The (001) surface of FeAs4 (C2/c) (20.7 Å film) was studied in r2SCAN (remark: doubtful: it includes the strain energy of another functional's geometry), where its surface energy equals 0.7 J/m2. Within PBEsol, InH3O3 (P63/m, #176) is found to have a static permittivity of 7. A (001) slab of TiAl2 (thickness t ≈ 12 Å) was studied in PBE, where its density of states at the Fermi level equals 0.385 states/eV per atom. A two-dimensional crystal of ordered Hf0.25Zr0.75SeTe0.75S0.25 was studied in PBEsol, where its mean distance to the nearest neighbour equals 2.666 Å, its height between the outermost atoms equals 3.444 Å, its lattice constant a equals 7.541 Å, its lattice constant b equals 13.05 Å, its mean distance from Hf to its 6 nearest neighbours equals 2.704 Å and its mean distance from Zr to its 6 nearest neighbours equals 2.743 Å. the (10-10) 2H-gallium antimonide surface (film 14.9 angstroms in thickness) was studied in PBEsol, where its surface energy equals 0.5 J/m2. Within rigid-ion Morse (force field), the (11-20) ordered Mg0.5Zn0.5O surface (P3m1, #156) (film 4.9 angstroms in thickness) is found to have a surface energy of 1.3 J/m2. Within MACE-MPA-0 (machine-learned potential), Tl3Cl2I (P-6m2) is found to have a shear modulus (Hill average) of 4.30 GPa, a Young's modulus (Hill average) of 11.96 GPa, an elastic constant C11 of 21.01 GPa, an elastic constant C12 of 16.79 GPa, an elastic constant C13 of 13.96 GPa and an elastic constant C33 of 32.80 GPa. Within PBEsol, the neutral Al_Ga defect in ordered Ga0.5Al0.5P (R3m, #160) (28 atoms per supercell, pure elements as reference) is found to have a defect formation energy of -0.3 eV. The neutral Vac_Na defect in Na2Sb4O11 (R-3c, #167) (34-atom simulation cell) was studied in LDA, where its net spin moment of the cell equals 0.996 μB and its largest spin moment on one atom equals 0.144 μB. The neutral Vac_Ru defect in modified-fluorite ruthenium dioxide (24-atom simulation cell) was studied in PBEsol, where its mean outward shift of the defect site's first shell of neighbours equals 0.221 Å and its largest shift of a host atom equals 0.225 Å. Within rev-vdW-DF2, ordered GeS0.25Se0.5Te0.25 (Pm, #6) is found to have a theoretical widest gap near the Fermi level of 0.632 eV and a theoretical gap between filled and empty levels of 0.632 eV. Within PBE, GaAl3P3As (Pmm2) is found to have a lattice constant a of 3.932 Å, a lattice constant b of 3.935 Å and a lattice constant c of 11.12 Å. The (100) surface of In2GaAs2Sb (Imm2) (8.6 Å film) was studied in LDA, where its theoretical band gap equals 0.8 eV. Within BLYP, Ru2Rh (C2/m) is found to have a theoretical band gap of 0.0 eV. Within PBE, Sb substituting for Ga in In3GaAlP5 (R3m) (1 in 4) (remark: doubtful: it includes the strain energy of another functional's geometry) is found to have a substitution energy of 2.1 eV. Within PBE, the Ru_Co defect (next to 6 Co, 2 Ni and 4 Rh) in RhCo2Ni (Pmm2, #25) (Ru doping level: 12.5%) is found to have a density of states within about 0.4 eV of the Fermi level of 1.221 states/eV per atom, a spin polarisation near the Fermi level of -29.33 %, a net spin moment of the cell of 18.25 μB and a largest spin moment on one atom of 1.886 μB.